First-principles data

According to r2SCAN meta-GGA, the (001) face of BFe<sub>2</sub>Ni (I-4) has a surface energy γ of 2.60 J/m2. At the r2SCAN meta-GGA level, the (51-1) surface of PtIn (C2/m) shows a surface energy γ of 1.11 J/m2. According to r2SCAN+rVV10, the (01-1) face of Au<sub>3</sub>BN<sub>20</sub>O<sub>56</sub> (P-1) (remark: perhaps lowered by a distortion) has a surface energy γ of 0.26 J/m2. According to r2SCAN meta-GGA, the (11-20) face of Ga<sub>2</sub>HfRu<sub>3</sub> (P-3m1) has a surface energy γ of 2.18 J/m2. At the r2SCAN meta-GGA level, the (100) surface of CoGa2 (P4/mmm) shows a surface energy γ of 1.25 J/m2. According to r2SCAN+rVV10, the (10-17) face of Sc<sub>2</sub>SiTe (R-3m) has a surface energy γ of 0.98 J/m2. According to r2SCAN meta-GGA, the (116) face of As<sub>4</sub>BeGe<sub>2</sub>Zn (I-4) has a surface energy γ of 0.87 J/m2. At the r2SCAN meta-GGA level, the (116) surface of Pd7InGe2 (I4/mmm) shows a surface energy γ of 1.27 J/m2.